Computed values

r²SCAN+rVV10 run on Y2TeS2 [Immm] finished: compression modulus = 52 GPa
r²SCAN run on C15 CaIr2 finished: wavelength of the reflectance dip = 440 nm, reflectance at the dip minimum = 69 %
r²SCAN+U+rVV10 shifted to the HSE06 gap run on Rb2LiCrCl6 [#164] finished: photon energy at which the direct absorption coefficient reaches 1 μm⁻¹ = 4.36 eV, computed optical absorption onset relative to E_g = 0.23 eV, photon energy at which the direct absorption coefficient reaches 10 μm⁻¹ = 4.63 eV, optical absorption coefficient for vertical transitions at a wavelength of 589 nm = 0.00 per μm, maximum theoretical PV efficiency for a 0.5-micrometer-thick absorber (direct absorption only) = 0.0 %
r²SCAN run on Gd2AgSi3 [Imm2] finished: average Bader charge of Gd = 1.53 e, average Bader charge of Ag = -0.92 e, average Bader charge of Si = -0.71 e
r²SCAN shifted to the HSE06 gap run on LiCaNb2O6F [#119] finished: n(E ⊥ c) at 589 nm = 2.00, real part of the refractive index for E ∥ c at 589 nm = 1.98
r²SCAN run on CmZn3As3 [R-3] finished: E(VB) − E(VB−1) in the spin channel of the valence-band maximum = 0.00 eV
r²SCAN run on Sr2ZrTaO6 [C2/m] finished: spectral reflectance R(λ) at 450 nm = 6 %, spectral reflectance R(λ) at 550 nm = 3 %, spectral reflectance R(λ) at 633 nm = 2 %, spectral reflectance R(λ) at 650 nm = 1 %
HSE run on KSrMnCl6 [#15] finished: magnitude of the largest Mn magnetic moment within atomic spheres = 3.76 μB